Calculations on an O atom (neighbours Ga at 1.82 Å (which has 4 O), In at 2.13 Å (5 O), In at 2.17 Å (6 O); 2.49 Å from the defect) at interstitial H (charge -1; as H on metal; nearest metals Ga at 1.7 Å, In at 1.9 Å, Zn at 2.2 Å, Ga at 3.0 Å and In at 3.4 Å) in In-Ga-Zn oxide (amorphous, 3:1:2 metal atomic ratio) with LAK on r2SCAN geometries (remark: such values missed their lab check; a learned potential made the glass; the structure isn't a minimum in HSE06; usually not the lowest form at this charge; the sign means little, as η is near 1) yield a quadrupole coupling C_Q of ¹⁷O of -3.92 MHz and a field-gradient asymmetry η of 0.90.
Calculations on gaseous RhF6⁻ (triplet, anion of: rhodium hexafluoride) with PBE0-D3(BJ)//ωB97X-D3(BJ) (remark: the singlet is spin-contaminated, so the true gap is probably about twice this) yield an electronic energy of the singlet relative to the triplet of 0.28 eV.
With DFT-r2SCAN, we obtain for the Ru-Ru pair (Ru on Cu's site) in copper in Fm-3m (supercell of 108 sites, pair distance 4.39 Å, ideal sites 4.37 Å apart, 2 shared host neighbours) a change in the relaxation volume on pairing of 0.0 Å³, a largest displacement of a host atom of 0.04 Å, a Bader charge of Ru of -0.25 e, a shortest Ru-Cu distance of 2.55 Å and a displacement of Ru off the lattice site of 0.01 Å.
With PBEsol (partly with r2SCAN force constants) + T-matrix and Boltzmann transport, we obtain for substitutional B on the Zn site in rhombohedral ZnInGaO4 in R3m (modeled as ordered, q = +1 defects at 1E20/cm³, no phonon scattering by electrons or holes) (remark: the same calculation in r2SCAN missed its lab check on dopants that give free carriers; the defect's scattering is probably a little low; the real, disordered material conducts heat much less well) a mean phonon-defect scattering rate (0.5 THz) of 0.030 ns⁻¹, a mean phonon-defect scattering rate (1 THz) of 0.57 ns⁻¹, a mean phonon-defect scattering rate (1.5 THz) of 4.3 ns⁻¹, a mean phonon-defect scattering rate (2 THz) of 45 ns⁻¹, a mean phonon-defect scattering rate (3 THz) of 67 ns⁻¹ and a mean phonon-defect scattering rate (4 THz) of 100 ns⁻¹.
Calculations on CHOH/PtSi(011), Si-terminated, axes b < a < c with optB88-vdW//rev-vdW-DF2 (remark: the same calculation in rev-vdW-DF2 missed its lab check) yield a formation energy (against CH4(g), H2O(g) and H2(g)) of 1.52 eV.
Calculations on L12 Cu3Pd in Pm-3m (crystal structure from r2SCAN) with LAK yield a ballistic conductance per area (across the (001) plane) of 0.887 ×10¹⁵ S/m², a ballistic conductance per area (across the (110) plane) of 0.959 ×10¹⁵ S/m² and a ballistic conductance per area (across the (111) plane) of 0.931 ×10¹⁵ S/m².
Calculations on the reaction Ru(EtCp)(NC4H4) → Ru(EtCp)* + NC4H4* (Ru(EtCp)(NC4H4) = (ethylcyclopentadienyl)(pyrrolyl)ruthenium) at a full inhibitor layer of aniline (bound by aniline → C6H6N* + ½ H2; 1.9 per nm²), less one molecule per cell, on bare Ru(0001) (1.57 nm² cell, gas at 10 Pa) with transition-state theory on rev-vdW-DF2//r2SCAN+rVV10 (remark: not checked against measurements; with estimated vibrations) yield a Arrhenius activation energy of the reaction from the adsorbed state (250 °C) of 0.82 eV, a log10 of the rate constant of the reaction from the adsorbed state in s⁻¹ (250 °C) of 5.2, a log10 of the reverse rate constant in s⁻¹ (250 °C) of 11.2 and a log10 of the forward rate per site in s⁻¹, ignoring the reverse reaction (250 °C) of 4.1.
Calculations on AlF2 adsorbed on Al/Rh-terminated RhAl(110) with rev-vdW-DF2 yield a net Bader charge on the adsorbate of 0.28 e, a work function change on adsorption (one adsorbate per 1.01 nm²) of 0.59 eV and a highest harmonic wavenumber of the adsorbate of 821 cm-1.
With harmonic transition-state theory on optB88-vdW//rev-vdW-DF2, we obtain for the reaction Ti(N(CH3)2)3(Cp)* + H* → Ti(N(CH3)2)3* + CpH* on Si-terminated C54-TiSi2(111) (remark: the same calculation in rev-vdW-DF2 missed its lab check on barriers; the saddle is only one stage's, and another may be higher; DFT didn't follow the whole path) a log10 of the forward rate constant in s⁻¹ (200 °C, per site at unit coverages) of -5.1, a log10 of the forward rate constant in s⁻¹ (300 °C, per site at unit coverages) of -1.7, a log10 of the forward rate constant in s⁻¹ (400 °C, per site at unit coverages) of 0.8 and a log10 of the backward rate constant in s⁻¹ (300 °C, per site at unit coverages) of -0.5.
Calculations on wurtzite AlN with Ca on 2.08% of the cation sites and O on 2.08% of the anion sites (stress-free, Al47CaN47O SQS supercell, one configuration, monodomain) with DFT (LDA) (remark: not checked against measurements) yield a piezoelectric constant e33 of 1.69 C/m², a piezoelectric constant e31 of -0.67 C/m², a piezoelectric constant e15 of -0.37 C/m² and a piezoelectric constant e31,f of a clamped film of -1.22 C/m².
With DFT-HSE06, we obtain for wurtzite Al0.75Sc0.25N with As on 8.33% of the anion sites (stress-free, one quasi-random Al36Sc12N44As4 cell, single domain) (remark: not checked against measurements) an elastic constant C11 of 307 GPa, an elastic constant C12 of 144 GPa, an elastic constant C13 of 109 GPa, an elastic constant C33 of 243 GPa and an elastic constant C44 of 96 GPa.
Calculations on an O atom (bonded to 1 In, 1 Ga and 2 Zn at 1.85 to 2.15 Å) in In-Ga-Zn oxide (amorphous, 2:1:2 metal atomic ratio) (melt-quench model no. 4, without defects) with DFT-r2SCAN (remark: such values missed their lab check; a learned potential made the glass) yield a quadrupole coupling C_Q of ¹⁷O of -2.96 MHz and a field-gradient asymmetry η of 0.08.
With HSE06 on r2SCAN geometries, we obtain for a Zn atom (bonded to 4 O at 1.92 to 2.05 Å) (the lower in coupling of 2 such) in amorphous oxide of In and Zn in the atomic ratio 1:3 (melt-quench model no. 2, without defects) (remark: such values missed their lab check; a learned potential made the glass) a quadrupole coupling C_Q of ⁶⁷Zn of -16.5 MHz.
With DFT-r2SCAN, we obtain for the asymmetric 43.2° grain boundary (5 -8 4)/(-10 -2 1) (Σ35) in L12 Al3Li an excess volume per area of 0.44 Å, a shortest Li-Li distance of 2.95 Å, a shortest Li-Al distance of 2.56 Å and a shortest Al-Al distance of 2.55 Å.
Calculations on the reaction Ta((CH3)3CNH)(NH2)* → Ta((CH3)3CNH)(NH)* + H* on N-terminated ε-TaN(10-11) with RPBE//rev-vdW-DF2 yield an activation barrier from the adsorbed reactant of 0.96 eV.
With r2SCAN molecular dynamics, we obtain for one impact of a neutral 15 eV Ar atom on (100)-oriented Si slab with a 2×1 reconstruction and every dimer atom singly terminated by F (incident along the normal, aimed at a point 0.1 Å from the highest Si atom, on a line that passes 0.59 Å from F 1.5 Å above the top and 0.10 Å from Si at the top, slab at 0 K, depths below the host's highest atom, negative above it) (remark: one trajectory, not a mean) a depth of the projectile (at 59.1 fs) of -1.75 Å, a depth of the projectile (at 99.9 fs) of -1.35 Å, a depth of the projectile (at 142.4 fs) of -1.59 Å, a depth of the projectile (at 184.4 fs) of -2.09 Å, a depth of the projectile (at 253.4 fs) of -3.28 Å and a depth of the projectile (at 286.4 fs) of -3.89 Å.
Calculations on the gas-phase reaction Sn(NMe2)(OH)3 → Sn(NMe2)(OH)2 + OH with a collision-limit estimate on PBE0-D3(BJ) (remark: not checked against measurements) yield a log10 of an upper bound on the high-pressure rate constant in s⁻¹ (200 °C) of -18.8, a log10 of an upper bound on the high-pressure rate constant in s⁻¹ (300 °C) of -12.4 and a log10 of an upper bound on the high-pressure rate constant in s⁻¹ (400 °C) of -7.9.
Calculations on an O atom (bonded to 1 In and 3 Zn; 3.43 Å from the defect) at an O vacancy (charge +2; the missing O was bonded to 4 Zn; nearest metals Zn at 2.2 Å, Zn at 2.3 Å, Zn at 2.5 Å, Zn at 2.6 Å and Zn at 2.7 Å) in In-Ga-Zn oxide (amorphous, 1:3:6 metal atomic ratio) with LAK on r2SCAN geometries (remark: such values missed their lab check; a learned potential made the glass) yield a quadrupole coupling C_Q of ¹⁷O of -3.20 MHz.
Calculations on dissociative ionization of gas-phase NH2F by electron impact to give NHF⁺ + H + 2e⁻ with ωB97M-V//ωB97X-D3(BJ) (remark: not checked against measurements; a ground state's spin is unsure) yield a thermochemical threshold energy at 0 K of 15.45 eV.
With DFT-HSE06, we obtain for interstitial H in amorphous In-Ga-Zn oxide (In:Ga:Zn = 1:1:4) (mean over sites) (remark: a learned potential made the glass; probably too shallow; leaves out levels buried in the valence band, so may be too shallow) a filled Kohn-Sham level of H relative to the conduction band minimum (charge -1) of -1.98 eV.
With HISS, we obtain for interstitial H near the interface of Al2O3 on Al0.25Ga0.75N(0001) (2.4 Å into the amorphous Al2O3 from interface 1, the Ga face, (0001), of Al0.25Ga0.75N against Al2O3, bonded to 1 O at charge +1, bonded to 3 Al at charge -1) (remark: one site in one model; a metastable level in HSE06; the same calculation in HSE06 missed its lab check) a transition level above valence band of Al0.25Ga0.75N (0/-1) of 1.67 eV.
Calculations on gaseous RhBr2 (name: rhodium dibromide) with r2SCAN-D4//ωB97X-D3(BJ) (remark: not checked against measurements) yield a vertical ionization energy of 9.23 eV, a vertical electron affinity of 3.19 eV, an adiabatic electron affinity of 3.27 eV and an anion vertical detachment energy of 3.34 eV.
Calculations on the Ge_{Ga}–V_{Ga} complex in wurtzite gallium(III) nitride in P63mc (charge state +1, total spin 3/2, approximate point group C1) with PBEsol on HSE06 geometries (remark: the ground state is unsure) yield a net spin on all the Ga atoms of 0.01 electrons, a net spin on all the Ge atoms of 0.00 electrons and a net spin on all the N atoms of 2.99 electrons.
With HSE06+rVV10 on r2SCAN+rVV10 geometries, we obtain for lone tantalum adatom on suspended monolayer 1H-MoSe2 with a molybdenum monovacancy (remark: the same calculation in r2SCAN+rVV10 missed its lab check) a binding energy (at its deepest site, against the free atom, positive if bound) of 15.27 eV and an energy relative to an adatom on the pristine sheet (at its deepest site) of -12.88 eV.
Calculations on Ga_{Hf} in ordered Hf0.5Zr0.5O2 in Pc (total magnetic moment 1 μB for q = -2 and 0 μB for q = -3) with HISS (remark: one charge is never the lowest (negative U); the same atoms are lower as another defect; this method missed its lab check) yield a transition level above valence band (-2/-3) of 5.97 eV and a transition level below conduction band (-2/-3) of 0.52 eV.
Calculations on C on Si's site next to interstitial Cu in α-quartz SiO2 in P3221 (charge +1) with DFT-r2SCAN yield a Bader charge of Si (mean over 2 atoms 3.6 Å from the defect's centre) of 3.26 e, a Bader charge of Si (mean over 2 atoms 3.7 Å from the defect's centre) of 3.25 e and a Bader charge of Si (one atom 4.1 Å from the defect's centre) of 3.25 e.
With DFT-r2SCAN, we obtain for an O atom (bonded to 4 In; 2.67 Å from the defect) at interstitial H (charge -1; as H on metal; nearest metals In at 1.9 Å, In at 1.9 Å, In at 2.7 Å, In at 2.7 Å and In at 3.4 Å) in am-In2O3 (remark: not checked against measurements; a learned potential made the glass; usually not the lowest form at this charge; includes a lasting rearrangement of the glass; without the cell's charged background, about 0.2 eV higher per unit of positive charge; with the core hole its sign may differ) an initial-state O 1s binding-energy shift (relative to its element's mean in the defect-free film) of -0.06 eV and an initial-state O 1s binding-energy shift (relative to the same atom without the defect) of 0.18 eV.
With LAK on r2SCAN geometries, we obtain for an O atom (bonded to 2 In and 1 Ga; 2.94 Å from the defect) at interstitial H (charge +1; as a hydroxyl; nearest metals In at 2.5 Å, Ga at 2.5 Å, In at 2.6 Å, Ga at 3.0 Å and Ga at 3.0 Å) in amorphous In-Ga-Zn oxide (In:Ga:Zn = 1:2:1) (remark: such values missed their lab check; a learned potential made the glass; includes a lasting rearrangement of the glass) a quadrupole coupling C_Q of ¹⁷O of 4.19 MHz.
With HSE06//r2SCAN+rVV10, we obtain for restructured a-Si3N4 with NH2 and NH groups after substituting Cl for 0.9 NH2 groups per nm² (cell area 1.16 nm²) (remark: one patch of a glass that a learned potential made) a shift of the vacuum level from the unmodified surface (against the potential deep in the slab) of 0.18 eV.
With transition-state theory on r2SCAN+rVV10 (no better than guessing on published processes), we obtain for the initial uptake of tricarbonyl(trimethylenemethane)ruthenium after the inhibitor 1-hexyne (100 Pa; a full layer wherever it stays) on clean ruthenium (0001) versus OH-terminated amorphous SiO2 (4.1 OH/nm²) (p_precursor = 10 Pa) (remark: this method missed its lab check on sticking probabilities; first steps on ideal surfaces, not a film's selectivity; one patch of a glass that a learned potential made; the limits are for a further step that takes 1 s or no time; the reference surface relaxed to a lower form; the slab has a lower form; this approach missed its lab check on selectivity; uptake on Ru(0001) may be too low) a lower limit of log10 of the uptake rate on Ru(0001) over that on SiO2 (250 °C) of -71.6, a lower limit of log10 of the uptake rate on Ru(0001) over that on SiO2 (350 °C) of -60.0, a upper limit of log10 of the uptake rate on Ru(0001) over that on SiO2 (250 °C) of -70.1 and a upper limit of log10 of the uptake rate on Ru(0001) over that on SiO2 (350 °C) of -56.7.
Calculations on a C atom (in C2H5O; bonded to 2 H, O and C) of reacted SiMe3(OEt) (split into C3H9Si (on O) and C2H5O (on Mo)) on Mo(110) with one threefold-site O atom per two top-layer Mo atoms (2×1 periodicity) (adsorption density 0.89 nm⁻²) with RPBE ΔSCF on r2SCAN+rVV10 geometries (remark: not checked against measurements; other products may be lower) yield a core-level C 1s binding-energy shift (relative to C bonded to 2 H, O and C in gaseous SiMe3(OEt), after adding the adsorbate-free surface's work function) of -0.83 eV.
With PBE0-D3(BJ)//ωB97X-D3(BJ), we obtain for the gas-phase ion-pair formation e⁻ + ZnCl2(py) → ZnCl(py)⁺ + Cl⁻ + e⁻ (py: pyridine) (remark: not checked against measurements) a thermochemical threshold energy at 0 K of 6.78 eV.